Compound  Symmetry  Functional  Result
La2ScAlO6 (lanthanum scandium aluminum oxide)  P2_1/c  DFT-r2SCAN  calculated density 6.13 g/cm3; decomposition energy ΔE_d (compound minus competing phases) 17 meV atom⁻¹; cohesive energy 6.95 eV/atom
CaCuO2  Cmcm  r2SCAN+U  volume per atom 12.5 Å³ per atom